TlSc(SO₄)₂ (C2/m, no. 12) | r2SCAN shifted to the HSE06 gap | zero-frequency electronic refractive index 1.66 | ε_inf 2.77 | refractive index at 589 nm 1.68 | Δn(λ → ∞) 0.017 | birefringence at a wavelength of 589 nm 0.018 | Vd 50
Sr₂SeCl₂ (R-3m, no. 166) | r2SCAN+rVV10 shifted to the HSE06 gap | zero-frequency electronic refractive index 1.86 | ε_inf 3.45 | refractive index at 589 nm 1.91 | Δn(λ → ∞) 0.043 | birefringence at a wavelength of 589 nm 0.051 | Vd 24
BaZnSiO4 (Cm) | r2SCAN shifted to the HSE06 gap | zero-frequency electronic refractive index 1.68 | ε_inf 2.83 | refractive index at 589 nm 1.70 | Δn(λ → ∞) 0.020 | birefringence at a wavelength of 589 nm 0.021 | Vd 53
lithium nickel protactinium selenide (LiNiPaSe₃) (P2₁/m, no. 11) | r2SCAN shifted to the HSE06 gap | zero-frequency electronic refractive index 3.65 | ε_inf 13.3 | refractive index at 589 nm 3.53 | Δn(λ → ∞) 0.726 | birefringence at a wavelength of 589 nm 1.493 | direct absorption edge (α = 1 μm⁻¹) 0.87 eV
palladium platinum sulfide (Pd₃PtS₄) (P4₂/m, no. 84) | r2SCAN shifted to the HSE06 gap | zero-frequency electronic refractive index 3.87 | ε_inf 15.0 | refractive index at 589 nm 4.63 | Δn(λ → ∞) 0.324 | birefringence at a wavelength of 589 nm 0.116 | direct absorption edge (α = 1 μm⁻¹) 1.28 eV
CH₃N₅ (P2₁2₁2₁, no. 19) | r2SCAN+rVV10 shifted to the HSE06 gap | zero-frequency electronic refractive index 1.73 | ε_inf 3.01 | refractive index at 589 nm 1.76 | Δn(λ → ∞) 0.278 | birefringence at a wavelength of 589 nm 0.293 | Vd 38
bismuth magnesium protactinium oxide (BiMgPaO₆) (P312, no. 149) | r2SCAN shifted to the HSE06 gap | zero-frequency electronic refractive index 2.11 | ε_inf 4.46 | refractive index at 589 nm 2.18 | Δn(λ → ∞) 0.028 | birefringence at a wavelength of 589 nm 0.030 | Vd 21
C₃H₂₀Cl₂N₂O₅Pt (P-1, no. 2) | r2SCAN+rVV10 shifted to the HSE06 gap | zero-frequency electronic refractive index 1.67 | ε_inf 2.78 | refractive index at 589 nm 1.70 | Δn(λ → ∞) 0.083 | birefringence at a wavelength of 589 nm 0.093 | Vd 34
sodium thallium protactinium sulfide (NaTl₂PaS₄) (P2/m, no. 10) | r2SCAN+rVV10 shifted to the HSE06 gap | zero-frequency electronic refractive index 2.58 | ε_inf 6.66 | refractive index at 589 nm 2.80 | Δn(λ → ∞) 0.306 | birefringence at a wavelength of 589 nm 0.406 | direct absorption edge (α = 1 μm⁻¹) 2.64 eV
yttrium silver fluoride (Y₂Ag₅F₁₂) (C2/m, no. 12) | r2SCAN shifted to the HSE06 gap | zero-frequency electronic refractive index 1.86 | ε_inf 3.47 | refractive index at 589 nm 1.98 | Δn(λ → ∞) 0.439 | birefringence at a wavelength of 589 nm 0.623 | direct absorption edge (α = 1 μm⁻¹) 1.97 eV
C8H6Br2O (P212121) | r2SCAN+rVV10 shifted to the HSE06 gap | zero-frequency electronic refractive index 1.84 | ε_inf 3.37 | refractive index at 589 nm 1.90 | Δn(λ → ∞) 0.298 | birefringence at a wavelength of 589 nm 0.349 | Vd 18
SrGeO3 (P212121) | r2SCAN shifted to the HSE06 gap | zero-frequency electronic refractive index 1.72 | ε_inf 2.97 | refractive index at 589 nm 1.75 | Δn(λ → ∞) 0.035 | birefringence at a wavelength of 589 nm 0.037 | Vd 50
Ba₂N₂Te (C2/m, no. 12) | r2SCAN+rVV10 shifted to the HSE06 gap | zero-frequency electronic refractive index 2.70 | ε_inf 7.27 | refractive index at 589 nm 2.58 | Δn(λ → ∞) 0.781 | birefringence at a wavelength of 589 nm 0.083 | direct absorption edge (α = 1 μm⁻¹) 1.48 eV
Au2SbS2 (C2/m) | r2SCAN+rVV10 shifted to the HSE06 gap | zero-frequency electronic refractive index 3.15 | ε_inf 9.95 | refractive index at 589 nm 3.70 | Δn(λ → ∞) 0.153 | birefringence at a wavelength of 589 nm 0.216 | direct absorption edge (α = 1 μm⁻¹) 1.63 eV
lithium neptunium fluoride (LiNpF₆) (Fm-3m, no. 225) | r2SCAN shifted to the HSE06 gap | zero-frequency electronic refractive index 1.48 | ε_inf 2.19 | refractive index at 589 nm 1.49 | Vd 47 | direct absorption edge (α = 1 μm⁻¹) 3.92 eV | theoretical E_onset − Eg 0.48 eV
LaBr₂F (R3m, no. 160) | r2SCAN+rVV10 shifted to the HSE06 gap | zero-frequency electronic refractive index 1.87 | ε_inf 3.51 | refractive index at 589 nm 1.91 | Δn(λ → ∞) 0.005 | birefringence at a wavelength of 589 nm 0.004 | Vd 32
LiC₄PN₄F₂ (Pbcm, no. 57) | r2SCAN shifted to the HSE06 gap | zero-frequency electronic refractive index 1.54 | ε_inf 2.37 | refractive index at 589 nm 1.56 | Δn(λ → ∞) 0.060 | birefringence at a wavelength of 589 nm 0.064 | Vd 46
C₈H₂₀F₆N₄O₆PRh₂ (P-1, no. 2) | r2SCAN+rVV10 shifted to the HSE06 gap | zero-frequency electronic refractive index 1.72 | ε_inf 2.97 | refractive index at 589 nm 1.80 | Δn(λ → ∞) 0.182 | birefringence at a wavelength of 589 nm 0.340 | direct absorption edge (α = 1 μm⁻¹) 1.87 eV
Rb2Mg3SiAs4 (C222) | r2SCAN+rVV10 shifted to the HSE06 gap | zero-frequency electronic refractive index 2.63 | ε_inf 6.91 | refractive index at 589 nm 3.08 | Δn(λ → ∞) 0.130 | birefringence at a wavelength of 589 nm 0.124 | direct absorption edge (α = 1 μm⁻¹) 2.07 eV
PrSI (R-3m, no. 166) | r2SCAN+rVV10 shifted to the HSE06 gap | zero-frequency electronic refractive index 2.24 | ε_inf 5.02 | refractive index at 589 nm 2.35 | Δn(λ → ∞) 0.055 | birefringence at a wavelength of 589 nm 0.067 | Vd 16
cubic ZrOS | r2SCAN shifted to the HSE06 gap | zero-frequency electronic refractive index 2.56 | ε_inf 6.55 | refractive index at 589 nm 2.68 | Vd 18 | direct absorption edge (α = 1 μm⁻¹) 4.24 eV | theoretical E_onset − Eg 0.70 eV
indium tin iodide (InSn₂I₅) (I4/mcm, no. 140) | r2SCAN+rVV10 shifted to the HSE06 gap | zero-frequency electronic refractive index 2.80 | ε_inf 7.81 | refractive index at 589 nm 3.21 | Δn(λ → ∞) 0.112 | birefringence at a wavelength of 589 nm 0.246 | direct absorption edge (α = 1 μm⁻¹) 2.35 eV
calcium neptunium nitride (Ca₄NpN₅) (I4/m, no. 87) | r2SCAN shifted to the HSE06 gap | zero-frequency electronic refractive index 2.48 | ε_inf 6.16 | refractive index at 589 nm 2.67 | Δn(λ → ∞) 0.088 | birefringence at a wavelength of 589 nm 0.028 | direct absorption edge (α = 1 μm⁻¹) 2.65 eV
C₁₃H₁₂N₂O (P-1, no. 2) | r2SCAN+rVV10 shifted to the HSE06 gap | zero-frequency electronic refractive index 1.83 | ε_inf 3.35 | refractive index at 589 nm 1.89 | Δn(λ → ∞) 0.446 | birefringence at a wavelength of 589 nm 0.519 | Vd 18